DFT results

Compound & System & Method & Remark & d_min(S-Si) at the S solute [Å] & d_min(S-W) at the S solute [Å] & d_min(S-N) at the S solute [Å] & net atomic charge of the S solute (Bader) [e] & Volume of the Voronoi polyhedron around the S solute [Å^3] \\
\hline
S substituting for W at the coincidence interface of tetragonal WSi₂(110) with N-terminated TiN(111) & site of lowest segregation energy, one solute atom per 0.71 nm², near-coincidence match of 4:9 surface cells, in-plane rotation 0.2°, misfit accommodated by straining TiN 1.2% and 0.4% & r²SCAN & an idealized interface, with no sites tried inside the TiN & 2.16 & 2.48 & 2.56 & -1.28 & 15.9 \\